| formula | system | method | remark | result |
|---|---|---|---|---|
| Al$_{2}$O$_{3}$ (amorphous) on Ga$_{2}$O$_{3}$($\bar{2}$01) (β phase) | interstitial H (charge +1; 4.5 Å into the amorphous Al2O3 from the interface; nearest its centre are H at 0.0 Å, O at 1.0 Å and O at 1.8 Å) in a stack | PBEsol on HSE06 geometries | atoms' shifts narrowly missed their lab check; one small model of the interface; the glass has partly ordered; includes a wider rearrangement of the stack | defect-induced initial-state Al 2p CLS of a single atom at 3.3 Å from the centre of the defect 0.61 eV; defect-induced initial-state O 1s binding-energy shift for one atom 3.4 Å from the defect center (lower-valued of 2 site types at that distance) 0.11 eV; initial-state O 1s BE shift due to the defect for the atom with the higher of 2 distinct values 3.4 Å from its center 0.53 eV; defect-induced initial-state Al 2p CLS of a single atom at 3.5 Å from the centre of the defect 0.65 eV |
| a-Al$_{2}$O$_{3}$ on a-InGa$_{3}$Zn$_{2}$O$_{8}$ | O vacancy with added 2 H (charge +2; 0.1 Å into the amorphous Al2O3 from the interface; nearest its centre are H at 0.6 Å, H at 1.4 Å and Al at 1.8 Å) in a stack | PBEsol on HSE06 geometries | atoms' shifts narrowly missed their lab check; one small model of the interface; includes a wider rearrangement of the stack | defect-induced initial-state Al 2p CLS of a single atom at 3.3 Å from the centre of the defect 0.22 eV; defect-induced initial-state Zn 2p CLS of a single atom at 3.4 Å from the centre of the defect 0.78 eV; defect-induced initial-state O 1s binding-energy shift for one atom 3.6 Å from the defect center (lower-valued of 2 site types at that distance) 0.45 eV; initial-state O 1s BE shift due to the defect for the atom with the higher of 2 distinct values 3.6 Å from its center 0.55 eV; defect-induced initial-state Ga 2p CLS of a single atom at 3.7 Å from the centre of the defect 0.64 eV; defect-induced initial-state Al 2p CLS of a single atom at 3.9 Å from the centre of the defect 0.60 eV |